{"compound": "Si₂CN₄", "space_group": "Aea2, No. 41", "system": "Cuᵢ, best-case growth conditions for incorporation, μ_Cu = 0 eV with the elemental standard state as zero", "method": "r²SCAN with HSE06 band edges", "remark": "a lower state may be missing; an unsure finite-size correction; not checked against measurements", "formation energy at the VBM for charge state -3 [eV]": 16.16, "formation energy at the VBM for charge state -4 [eV]": 22.56}
{"compound": "monoclinic HfO₂", "system": "Cuᵢ–Si_Hf complex, charge +2, C1 symmetry, atom: the defect's Si, with 5 O and 1 Cu as neighbours", "method": "DFT (r2SCAN)", "highest single-atom vibrational wavenumber with all other atoms frozen [cm^-1]": 589, "single-atom vibrational frequency along the axis of intermediate stiffness with all other atoms frozen [cm^-1]": 535, "Einstein wavenumber along the softest principal axis (all other atoms fixed) [cm^-1]": 433}
{"compound": "3R-MoS₂", "system": "Ruᵢ", "method": "hybrid DFT (HSE06)", "remark": "a lower state may be missing; less sure for a partly filled d or f shell; a charge may not be stable; this method missed its lab check", "acceptor level (0/−) below Ec [eV]": 0.18}
{"compound": "amorphous oxide with a metal composition of In:Ga:Zn = 1:1:4", "system": "O vacancy (charge +1)", "method": "HSE06 on r²SCAN geometries", "remark": "not checked against measurements; a learned potential made the glass; such forms are almost never the stable ones; some sites may ionize in a larger cell", "standard deviation σ of the entire electron paramagnetic resonance spectrum due to indium, gallium and hydrogen hyperfine splittings, mean of 22 sites [mT]": 76.5, "rms width of the whole ESR spectrum from In, Ga and H hyperfine splittings (smallest of 22 sites) [mT]": 3.5, "highest root-mean-square width of the overall ESR hyperfine envelope from In, Ga and H nuclei among 22 sites [mT]": 461.4, "site-to-site variability (1σ) of the overall EPR envelope width, taken as a standard deviation, from In, Ga and H hyperfine structure (22 sites) [mT]": 104.5}
{"compound": "S substituted for one Ta atom 3.7 Å beneath the N-terminated (10-11) surface of ε-TaN", "method": "r²SCAN+rVV10 on rescaled rev-vdW-DF2 geometries", "remark": "the same calculation in rev-vdW-DF2 missed its lab check on pure metals; metastable, as a structure with a displaced host atom lies over 1 eV lower", "E_sub (S from H₂S(g) − H₂(g), Ta to Ta(s)) [eV]": 7.58}
{"compound": "periodic bulk crystal of LaCl₃", "space_group": "P63/m", "system": "etch reaction LaCl3(s) + 2 NMe3(g) → LaCl3(NMe3)2(g)", "method": "RPBE//r²SCAN+rVV10", "remark": "only r2SCAN+rVV10 has a lab check's verdict", "net reaction energy per atom removed [eV]": -0.13}
{"compound": "F-terminated Si(100)-(2×1) (one F per dimer atom)", "system": "one impact of a neutral 25 eV Ne atom, along the normal, straight-in line passing 1.31 Å from Si (z = −2.5 Å) and 0.63 Å from Si (z = −3.9 Å), z from the top, slab at 0 K, depth convention positive below the host's highest atom", "method": "r²SCAN molecular dynamics", "remark": "one trajectory, not a mean", "distance of the incident particle from the nearest target atom 26.3 fs into the simulation [Å]": 2.37, "distance of the incident particle from the nearest target atom 30.7 fs into the simulation [Å]": 1.87, "distance of the incident particle from the nearest target atom 45.9 fs into the simulation [Å]": 1.30, "distance of the incident particle from the nearest target atom 69.8 fs into the simulation [Å]": 2.07, "distance of the incident particle from the nearest target atom 214.7 fs into the simulation [Å]": 2.03, "distance of the incident particle from the nearest target atom 343.7 fs into the simulation [Å]": 2.42}
{"compound": "CF₃CHO* on N-precovered Ir(111), 3.9 N nm⁻²", "system": "surface cell area 1.03 nm²", "method": "rev-vdW-DF2", "remark": "this method missed its lab check on clean surfaces", "binding energy to the surface (negative if bound) [eV]": -0.77, "E_ads − E_ads(clean surface), positive if weaker [eV]": 0.36}
{"compound": "interstitial H near the interface of SiO2 on the polar faces of 4H-SiC (model 3)", "system": "4.9 Å into the 4H-SiC from interface 1, the Si face, (0001), of 4H-SiC against SiO2, bonded to 1 C + 1 Si at charge +1, bonded to 3 Si at charge -1", "method": "HISS", "remark": "one site in one model; shallow levels aren't counted", "stable charge state q at EF = EV (4H-SiC) [e]": 1, "q at EF = E_CBM (4H-SiC) [e]": -1}
{"compound": "α-Al₂O₃", "system": "Tc_Al, most stable geometry for each charge state", "method": "DD-r²SCAN", "remark": "not checked against measurements", "relaxation volume for q = +1, EF at the VBM [Å3]": 7.0, "Ω_rel for q = +1 with EF at the conduction-band minimum [Å3]": 15.1}
{"compound": "reaction cyclo[CCHCHCHCH]* → CHCHCHCHC* on Al/Ru-terminated RuAl(110)", "method": "harmonic transition-state theory on r²SCAN+rVV10//rev-vdW-DF2", "remark": "the same calculation in rev-vdW-DF2 missed its lab check on barriers; the slab's lower magnetic state isn't used", "log₁₀ of the forward rate constant kf (s⁻¹) at 200 °C": 8.4, "log₁₀ of the forward rate constant kf (s⁻¹) at 300 °C": 9.2, "log₁₀ of the forward rate constant kf (s⁻¹) at 400 °C": 9.8, "log10 of the reverse rate constant in s⁻¹ at 300 °C": 5.1}
{"compound": "diffusion of the pair of substitutional S and a vacancy on Sc sites along the Σ5 (310)[001] symmetric tilt grain boundary in L12 Al3Sc", "method": "DFT (PBEsol)", "remark": "not checked against measurements; a path might leave an antisite behind; may depend on the cell's width; a lower path may exist", "lowest activation energy for migration along the boundary minus that in the bulk [eV]": -0.60, "migration barrier in the easiest direction minus the bulk's, plus the segregation energy [eV]": -2.35}
{"compound": "hydroxylated monoclinic ZrO2(001), with 7.5 bridging OH per nm²", "system": "band of the symmetric C-H stretch of CH3 bonded to Si (3 modes per cell) at the reacting site after the step O-H* + SiMe3(NMe2) → O-SiMe3* + HNMe2, 1.1 nm² cell", "method": "DFT (PBEsol)", "remark": "not checked against measurements; the product may have lower forms; rough, from few k-points", "infrared intensity per cell, sum of the two in-plane polarizations [km/mol]": 11}
{"compound": "gaseous Se(SiH3)", "system": "name: (silyl)selenium", "method": "binary-encounter-Bethe (BEB) theory on G0W0 levels//ωB97X-D3(BJ)", "remark": "not checked against measurements", "total cross section for ionization by electron impact at 10 eV [Å²]": 0.115, "total cross section for ionization by electron impact at 12 eV [Å²]": 0.711, "total cross section for ionization by electron impact at 15 eV [Å²]": 2.24, "total cross section for ionization by electron impact at 20 eV [Å²]": 4.62, "total cross section for ionization by electron impact at 30 eV [Å²]": 7.54, "total cross section for ionization by electron impact at 50 eV [Å²]": 9.15}
{"compound": "electron-induced fragmentation of Mn(OH)(Me-amd) vapor into Mn(OH) + Me-amd⁺ (rearranged) + 2 e⁻", "system": "Me-amd: N,N'-dimethylacetamidinato", "method": "r²SCAN-D4//ωB97X-D3(BJ)", "remark": "not checked against measurements", "thermodynamic energy threshold E_thr at 0 K [eV]": 11.85}
{"compound": "gaseous PClBr2", "system": "name: dibromochlorophosphine", "method": "binary-encounter-Bethe (BEB) theory on G0W0 levels//ωB97X-D3(BJ)", "remark": "not checked against measurements", "electron-impact ionisation rate coefficient for Maxwellian electrons at kT = 2 eV [m³/s]": 4.4e-16, "electron-impact ionisation rate coefficient for Maxwellian electrons at kT = 3 eV [m³/s]": 3.7e-15, "electron-impact ionisation rate coefficient for Maxwellian electrons at kT = 5 eV [m³/s]": 2.4e-14, "electron-impact ionisation rate coefficient for Maxwellian electrons at kT = 10 eV [m³/s]": 1.2e-13}